Simulation summary

| Compound | Space group | Functional | Modulus of hydrostatic compression [GPa] |
|---|---|---|---|
| Zn2GaV3O11 | P-1 | r²SCAN | 137 |